1. ordered W0.2Mo0.8Te0.8Se1.2 (Cm, No. 8): DFT-r2SCAN static ε_r 13.4
2. Au2BrCl (Cmm2): r2SCAN+rVV10 E_form -0.20 eV per atom
3. Cd2Rb (P63/mmc, No. 194), temperature: 100: PET-OMat, anharmonic (SCPH), on a structure that the potential relaxed and DFT didn't static frequency of the softest supercell mode at 100 K from SCPH with an MLIP 17 cm⁻¹, static ω of the softest cell-doubling phonon (T = 100 K, SCPH, ML potential) 17 cm⁻¹, static frequency of the lowest Γ-point optical phonon at 100 K from SCPH with a machine-learned potential 30 cm⁻¹, degree of anharmonicity at 100 K with zero-point vibrations included (SCPH, ML potential) 0.29, mean atomic volume at 100 K by SCPH with a machine-learned force field (MLFF) 34.68 A^3/atom, SCPH phonon free energy at 100 K using a machine learning interatomic potential -6.7 meV atom⁻¹
4. HgRb2Sb2Sr (Pmc21, No. 26): r2SCAN+rVV10 theoretical density 5.60 g/cm^3, E_coh 2.36 eV per atom
5. BePb2Ti6 (P-62m, No. 189): DFT-r2SCAN E_form -0.14 eV per atom
6. CuH3Li (Pm-3m, No. 221): phonons alone in r2SCAN, at 300 K r2SCAN electron mean free path at 300 K 11.3 nm
7. S6Sn2Zr (P21/m, No. 11): DFT-r2SCAN V/N 24.4 A^3/atom
8. Br2ClLi3 (P-3m1, No. 164): r2SCAN, fully quasi-harmonic α_V/3 at 300 K (r2SCAN, full QHA) 94.7 ppm/°C
9. Al3Li5P2Si2 (P-4m2, No. 115): DFT-HSE06 calculated minimum vertical gap between the valence and conduction bands 1.03 eV, theoretical density 1.94 g/cm^3, energy relative to the most stable decomposition products 9 meV atom⁻¹
10. C4N4S5Sc2 (C2/m, No. 12): DFT (LDA) theoretical density 2.12 g/cm^3
11. Br2OW (C2/m, No. 12): r2SCAN+rVV10, from the optical spectrum ω_p,intra 3.37 eV
12. MgNaSb (P4/nmm, No. 129): DFT-HSE06 E_form -0.62 eV per atom
13. As4Cs4Na3Nb (P-42m, No. 111): DFT-r2SCAN net spin moment 0.00 μB/atom
14. LiGaH4 (lithium tetrahydrogallate) (I-4, No. 82): DFT-r2SCAN Raman shift of the strongest line from 1500 to 3000 cm⁻¹ 1903 cm⁻¹, Raman efficiency of the most intense line between 1500 and 3000 cm⁻¹ 347.5 10⁻⁹ per cm and steradian, total Raman scattering efficiency in the 1500–3000 cm⁻¹ range (excluding LO modes) 519.5 10⁻⁹ per cm and steradian, integrated intensity of the strongest Raman peak between 1500 and 3000 cm⁻¹ relative to the whole spectrum 43 %
15. AuCsSe2 (P4/mbm, No. 127): DFT-r2SCAN V/N 32.9 A^3/atom
16. BaLaSb (I4/mmm, No. 139): r2SCAN+rVV10 (remark: the magnetic order is undecided) largest atomic magnetic moment 0.37 μ_B, magnetization 0.08 T, unsigned degree of spin polarisation at E_F 38 %, energy gain of the FM state over the most stable alternative spin configuration 1.2 meV per magnetic atom
17. Ge2LiP3 (Imm2, No. 44): HSE06+D3 V/N 19.4 A^3/atom
18. Pd5Sr (P6/mmm, No. 191): DFT-PBEsol E_form -0.34 eV per atom
19. Nb3S8Sc (P-3m1, No. 164): DFT-r2SCAN V/N 21.1 A^3/atom
20. CaMg2GaN3 (Imm2): DFT-r2SCAN theoretical density 3.52 g/cm^3, energy relative to the most stable decomposition products 40 meV atom⁻¹, E_coh 4.11 eV per atom
21. Cd3In2Te5Cl2 (Pmma): r2SCAN+rVV10 CBM effective mass 0.18 m0
22. LiLaPbSi (Cmcm): phonons alone in PBEsol, at 300 K electronic mean free path ℓ at T = 300 K 15.2 nm
23. Na4In2H (Cmmm): DFT-r2SCAN V/N 23.9 A^3/atom
24. BiCsGe2O6 (Pm, No. 6): DFT-r2SCAN high-frequency dielectric constant 3.37, lowest Γ-point optical vibrational wavenumber 29 cm⁻¹, wavenumber of the highest vibrational mode at the Brillouin zone center with TO–LO splitting 901 cm⁻¹